Relaxed structures from a DFT study of these cases:
- bulk polar (Pca21) ZrO2; stress-free
- bulk fcc Pd; stress-free
- a shorted capacitor of polar (Pca21) ZrO2 (111) between Pd(111) electrodes; 6 cation planes thick, fcc Pd strained to fit the film, abrupt single-domain model

They can include metastable forms, forms that only their symmetry keeps from distorting, and reference structures, such as a clean host or a free molecule. Many lattices were held, and may come from another functional. Learned potentials proposed many of the starting structures, and made any amorphous part.

A periodic stack of film and electrode (48 O, 35 Pd and 24 Zr atoms), relaxed in r2SCAN+rVV10 with its third lattice vector free:
107
Lattice="-3.5037 6.2559 0 -7.3049 0 0 -2.4948 1.1526 29.6169" pbc="T T T"
Zr -8.978 3.281 0.128
O -3.473 2.036 0.53
O -6.993 3.002 0.98
O -9.051 5.421 0.951
O -0.609 0.423 1.733
O -4.63 3.755 1.987
O -6.863 6.289 2.135
O -9.167 3.253 2.286
O -5.509 1.195 2.834
Zr -3.542 2.07 2.798
Zr -7.307 2.143 2.897
Zr -8.716 5.318 3.011
Zr -5.182 5.392 3.095
O -6.986 4.154 3.534
O -1.725 1.249 3.849
O -3.224 5.122 3.918
O -4.102 2.567 4.697
O -8.122 5.887 5
O -6.865 2.163 5.118
O -5.366 5.379 5.238
O -9.015 3.329 5.762
Zr -7.044 4.191 5.776
Zr -3.514 4.266 5.874
Zr -1.41 1.198 5.952
Zr -5.182 1.273 6.056
O -10.502 6.28 6.492
O -5.228 3.389 6.817
O -3.212 1.014 6.886
O -7.61 4.691 7.674
O -8.114 1.775 7.949
O -3.057 4.288 8.071
O -5.366 1.251 8.2
O -5.213 5.466 8.699
Zr -10.554 6.321 8.736
Zr -7.019 6.394 8.838
Zr -4.912 3.334 8.913
Zr -8.681 3.404 9.021
O -3.193 2.151 9.456
O -8.743 5.519 9.792
O -6.709 3.146 9.86
O -7.633 0.579 10.634
O -4.286 3.941 10.866
O -6.555 6.39 11.032
O -8.854 3.387 11.175
O -5.211 1.327 11.674
Zr -3.246 2.195 11.672
Zr -7.028 2.252 11.791
Zr -8.396 5.453 11.886
Zr -4.86 5.516 12.01
O -6.657 4.266 12.454
O -8.775 1.399 12.768
O -10.195 5.336 12.838
O -3.91 2.853 13.457
O -7.709 6.072 13.842
O -6.614 2.248 13.966
O -5.041 5.551 14.189
O -8.662 3.563 14.647
Zr -6.741 4.31 14.65
Zr -8.368 1.309 14.841
Zr -10.551 4.348 14.795
Zr -4.895 1.4 14.868
O -10.095 6.395 15.387
O -2.948 1.618 15.538
O -5.03 3.455 15.603
Pd -7.333 4.96 17.377
Pd -7.909 2.295 17.492
Pd -9.405 6.707 17.465
Pd -3.239 1.373 17.568
Pd -5.311 3.191 17.625
Pd -9.963 4.074 17.58
Pd -4.721 5.869 17.554
Pd -8.983 1.166 19.831
Pd -6.344 2.044 19.816
Pd -8.379 3.844 19.815
Pd -5.788 4.739 19.84
Pd -10.447 5.626 19.845
Pd -7.828 6.523 19.762
Pd -3.721 2.947 19.871
Pd -7.405 0.914 22.084
Pd -4.779 1.822 22.105
Pd -9.447 2.713 22.1
Pd -6.807 3.603 22.09
Pd -4.197 4.503 22.129
Pd -8.857 5.39 22.086
Pd -6.253 6.294 22.077
Pd -7.849 2.479 24.316
Pd -9.324 6.941 24.347
Pd -3.203 1.571 24.36
Pd -5.235 3.388 24.422
Pd -9.913 4.236 24.362
Pd -7.285 5.158 24.369
Pd -11.967 6.048 24.353
Pd -10.37 5.761 26.549
Pd -8.897 1.332 26.584
Pd -6.297 2.197 26.656
Pd -3.66 3.072 26.665
Pd -8.308 3.997 26.653
Pd -5.725 4.899 26.709
Pd -7.758 6.683 26.683
O -10.411 5.729 28.537
O -3.611 2.767 28.721
O -5.854 5.392 28.858
O -8.107 2.353 28.96
O -8.037 6.495 29.38
Zr -2.543 1.159 29.455
Zr -6.379 1.166 29.614
Zr -7.683 4.375 29.613
